{"compound": "CdZnO2", "space_group": "Pna21", "method": "r2SCAN", "bulk-to-shear modulus ratio": 4.73, "longitudinal sound velocity [km s⁻¹]": 5.09, "transverse sound velocity [km s⁻¹]": 2.07, "vm [km s⁻¹]": 2.34, "Debye temperature θD [K]": 290, "minimum lattice thermal conductivity [W m-1 K-1]": 0.89}
{"compound": "CrFeB", "space_group": "No. 46", "method": "r2SCAN", "DOS at the Fermi level [per eV per atom]": 0.37}
{"compound": "LuRh3B2", "space_group": "P6/mmm", "method": "r2SCAN", "elastic stiffness constant C11 [GPa]": 405, "elastic stiffness constant C12 [GPa]": 123, "elastic stiffness constant C13 [GPa]": 175, "elastic stiffness constant C33 [GPa]": 333, "elastic stiffness constant C44 [GPa]": 110}
{"compound": "LaEuCuS3", "space_group": "No. 62", "method": "r2SCAN", "convex hull distance ΔE_hull [meV per atom]": 0.0, "cohesive energy Ec [eV atom⁻¹]": 5.12, "crystallographic density Dx [g/cm3]": 5.71}